Computed values

Crystal & Symmetry & Method & ⟨d$_{NN}$⟩ (In site, 4-fold coordination) [angstrom] \\
\hline
In$_2$Al$_2$P$_3$Sb & Cm & HSE06 & 2.634 \\